DFT results

RuCd3In8Sn4As16 (space group I-4m2), (110)-oriented surface
functional: r2SCAN+rVV10
surface energy: 0.89 J/m^2

PdP4F12 (space group I-43m), (110)-oriented surface
functional: r2SCAN+rVV10
surface energy: 0.10 J/m^2

iron cobalt boride Fe2CoB2 (space group Cmmm), (131)-oriented surface
functional: DFT-r2SCAN
surface energy: 2.56 J/m^2

MgZnTi2O6 (space group R3), (10-14) surface
functional: r2SCAN+rVV10
surface energy: 1.27 J/m^2

bismuth tetratitanate (space group C2/m), (010)-oriented surface
functional: DFT-r2SCAN
surface energy: 0.77 J/m^2

stannite-type Cu2CdSiTe4, (103)-oriented surface
functional: r2SCAN+rVV10
surface energy: 0.54 J/m^2

zirconium titanium nitride ZrTiN (space group Pmmn), (010)-oriented surface
functional: DFT-r2SCAN
surface energy: 1.82 J/m^2

zirconium silicide Zr3Si2 (space group P4/mbm), (210)-oriented surface
functional: DFT-r2SCAN
surface energy: 2.23 J/m^2

BaTa2O6 (space group Pmc21), (001) surface
functional: DFT-r2SCAN
surface energy: 1.03 J/m^2

triiron aluminide (space group Fm-3m), (331)-oriented surface
functional: DFT-r2SCAN
surface energy: 2.29 J/m^2

intermetallic Ti2Co7 (space group Fmmm), (110)-oriented surface
functional: DFT-r2SCAN
surface energy: 2.31 J/m^2

Zn5Se4S (space group I-4), (120)-oriented surface
functional: DFT-r2SCAN
surface energy: 0.44 J/m^2

intermetallic TiNi2Rh (space group P4/mmm), (001)-oriented surface
functional: DFT-r2SCAN
surface energy: 2.63 J/m^2

intermetallic ScCuSn (space group P63mc), (10-13)-oriented surface
functional: DFT-r2SCAN
surface energy: 1.41 J/m^2

intermetallic Sc4TaRu5 (space group P4/mmm), (105)-oriented surface
functional: r2SCAN+rVV10
surface energy: 2.52 J/m^2

Ag8Hg16AuIn7Se32 (space group P1), (101)-oriented surface
functional: r2SCAN+rVV10
surface energy: 0.34 J/m^2